Simulation summary

Mn2TiTe4 (C2/m); r²SCAN; shortest Mn–Te bond length 2.78 Å; shortest Ti–Te bond length 2.79 Å
SrRhBi3 (Pmn2_1); r2SCAN+rVV10; calculated E_g 0.00 eV
La2MnGe3 (Fmmm); r²SCAN; ρλ figure of merit along the worst transport axis 47.3 ×10⁻¹⁶ Ω m²
NbO-type MoN; r²SCAN; interband ε_2 at 3 eV 18; interband ε_2 at 5 eV 12
Ba2CdPuO6 (P21/c); HSE; calculated direct band gap 2.74 eV
MoAlP (I4mm); r²SCAN; cell volume per atom 13.8 Å³ per atom
Zr5BiP2 (I4/mcm); r²SCAN; Re ε_r at 633 nm wavelength -0.98; imaginary part of the dielectric function at 633 nm 17
C10H28N32O8 (P-1); r2SCAN+rVV10; cell volume per atom 8.5 Å³ per atom
NiRh2Pt5 (Fmmm); r²SCAN (remark: metallic, and in good metals electrons carry most of the heat); B/G ratio 2.47; longitudinal sound velocity v_L 4.59 km s⁻¹; S-wave velocity V_S 2.35 km s⁻¹; mean sound speed 2.64 km s⁻¹; Debye temperature (Θ_D) 322 K; minimum lattice contribution to the thermal conductivity 0.87 W m-1 K-1
Sr3Ca12Mg (P4/mmm); r²SCAN; L* (CIELAB colour) 90; a* coordinate in CIELAB color space -2; CIELAB b* 10; chroma (C*_ab) 10
Co5Ni6Ir (Immm); r²SCAN; magnitude of the Co spin magnetic moment with spin-orbit coupling 2.03 Bohr magnetons; magnitude of the Ni spin magnetic moment with spin-orbit coupling 0.79 Bohr magnetons; magnitude of the Ir spin magnetic moment with spin-orbit coupling 0.77 Bohr magnetons; total spin moment (SOC included) 14.65 μB per formula unit
Am3Bi (P6_3/mmc); r2SCAN+rVV10; interband ε_2 at 3 eV 13; interband ε_2 at 5 eV 8.0
Cs3Mn4P12O36 (Cm); r2SCAN+U; magnetic moment per atom 0.16 μB/atom
Mg6Ni2Ga (Immm); r²SCAN; Ni 3d orbital occupancy per atom 9.1; barycentre of the filled part of the Ni 3d band referenced to the Fermi energy -1.74 eV; Ga 4s orbital occupancy per atom 1.7; barycentre of the filled part of the Ga 4s band referenced to the Fermi energy -6.52 eV; Ga 4p orbital occupancy per atom 3.6; barycentre of the filled part of the Ga 4p band referenced to the Fermi energy -2.70 eV
MgNiGe2O6 (C2/c); r2SCAN+U; elastic tensor component C11 238 GPa; elastic tensor component C12 89.1 GPa; elastic tensor component C13 85.9 GPa; elastic tensor component C22 214 GPa; elastic tensor component C23 103 GPa; elastic tensor component C33 272 GPa
Au5Ge (C2); r²SCAN; optical absorption per unit volume of a small spherical particle in water between 400 and 700 nm 19 μm²/μm³; optical absorption per unit volume of a small spherical particle in water between 700 and 1350 nm 3.4 μm²/μm³
Y2Ni15Zn2 (R-3m); r²SCAN; cell volume per atom 12.5 Å³ per atom
Pd9Bi2Sb (P4/mmm); r²SCAN; DOS at the Fermi level (SOC included) 0.84 per eV per atom
Sc4Ir2PdGa (R-3m); r²SCAN; Ga 4s orbital occupancy per atom 1.3; barycentre of the filled part of the Ga 4s band referenced to the Fermi energy -6.87 eV; Ga 4p orbital occupancy per atom 2.6; barycentre of the filled part of the Ga 4p band referenced to the Fermi energy -2.77 eV
Cs2CdBr3Cl (Immm); r2SCAN+rVV10; Cs 5p orbital occupancy per atom 6.0; normalized first moment of the occupied Cs 5p projected density of states about the VBM -6.36 eV; Cd 4d orbital occupancy per atom 10; normalized first moment of the occupied Cd 4d projected density of states about the VBM -6.90 eV; Br 4p orbital occupancy per atom 5.7; normalized first moment of the occupied Br 4p projected density of states about the VBM -0.82 eV
Sr2Al2Ge3 (C2/m); r²SCAN; interband ε_2 at 0.5 eV 15; interband ε_2 at 0.75 eV 7.6; interband ε_2 at 1 eV 7.6; interband ε_2 at 1.25 eV 5.5; interband ε_2 at 1.5 eV 7.7; interband ε_2 at 2 eV 11
NiRh2Se4 (C2/m); r²SCAN; L* (CIELAB colour) 76; a* coordinate in CIELAB color space -1; CIELAB b* 4; chroma (C*_ab) 4
La2In3Ga (Pmm2); r²SCAN; optical absorption per unit volume of a small spherical particle in water between 400 and 700 nm 15 μm²/μm³; optical absorption per unit volume of a small spherical particle in water between 700 and 1350 nm 5.0 μm²/μm³
Fe4CoGe2 (R-3m); r²SCAN; principal EFG component V_zz at the Co site -2.12 ×10²¹ V/m²; cobalt electric field gradient (EFG) asymmetry parameter 0.00; magnitude of e²qQ/h at the Co site 21.5 MHz; highest pure quadrupole resonance frequency of cobalt 4.61 MHz; principal EFG component V_zz at the Ge site 4.56 ×10²¹ V/m²; germanium electric field gradient (EFG) asymmetry parameter 0.00
Ba5Se4Br (Immm); r2SCAN+rVV10; cell volume per atom 35.8 Å³ per atom
CdZn3Se4 (Amm2); r2SCAN+rVV10; ⟨q_Bader⟩(Cd) 0.78 e; ⟨q_Bader⟩(Zn) 0.84 e; ⟨q_Bader⟩(Se) -0.82 e
spinel Y2MgTe4; r2SCAN+rVV10; energy offset between the first and second valence bands 0.00 eV
K8Au6O (R-3); r²SCAN; principal EFG component V_zz at the O site 0.23 ×10²¹ V/m²; oxygen electric field gradient (EFG) asymmetry parameter 0.00; magnitude of e²qQ/h at the O site 0.144 MHz; highest pure quadrupole resonance frequency of oxygen 0.043 MHz
Tl2UBr2Cl4 (C2/m); HSE; maximum magnitude of the atomic-sphere moment μ(U) 1.87 Bohr magnetons
Y6C2Se3S (C2/m); r²SCAN; average Bader volume of Y 15.0 Å^3; average Bader volume of C 22.0 Å^3; average Bader volume of Se 30.5 Å^3; average Bader volume of S 26.4 Å^3
Ti4GaSn (C2/m); r²SCAN; interband ε_2 at 3 eV 18; interband ε_2 at 5 eV 9.7
RbNa2MnS4 (I-42m); r2SCAN+rVV10; shortest Mn–S bond length 2.11 Å; shortest Na–S bond length 2.74 Å; shortest Rb–S bond length 3.43 Å